At the DFT (r2SCAN) level, Sc3MgAs4 in Pm-3m shows a mean atomic volume of 20.6 Å³/atom.
According to DFT (r2SCAN), BeGaAl2GeN5 in Cmc2_1 has a mean atomic volume of 10.1 Å³/atom.
According to DFT (r2SCAN), Hf3NbO in Pm-3m has a mean atomic volume of 17.5 Å³/atom.
At the DFT (r2SCAN) level, MnPt4 in R-3m shows a mean atomic volume of 15.0 Å³/atom.
At the DFT (r2SCAN) level, pyrochlore Y2V2O7 shows a mean atomic volume of 11.3 Å³/atom.
According to r²SCAN+rVV10, Rb3Zr8W44Bi8 in P4/mmm (no spin) has a mean atomic volume of 22.3 Å³/atom.
At the r²SCAN+rVV10 level, Cs2Sr2Ta3O10 in I4/mmm shows a mean atomic volume of 15.0 Å³/atom.
According to DFT (r2SCAN), BeSn3O7 in P63 has a mean atomic volume of 11.5 Å³/atom.